Mo3W (Fm-3m) by DFT-PBEsol => B0 292 GPa
HfOS (hafnium oxysulfide) (P2_13) by PET-OMAD-S (machine-learned potential) => B0 142 GPa
Rb (rubidium) (Im-3m) by DFT (LDA) => B0 4 GPa [experiment: bulk modulus = 3 GPa]
Os (P63/mmc), at 6 GPa by DFT-PBEsol => B0 464 GPa [experiment: Os (P63/mmc) at ambient pressure: bulk modulus = 373 GPa (polycrystal, 298 K)]